Calculated properties

lattice diffusion of Ti in Cu by rev-vdW-DF2 (remark: the same calculation in r2SCAN missed its lab check) => migration barrier of the pair of substitutional Ti and a vacancy on Cu sites 0.68 eV